Simulation summary

We ran PET-OMat-S (machine-learned potential) on Co2NiSi6 in Cmcm and found that its energy relative to the I4/mmm order is -2.914 meV/atom.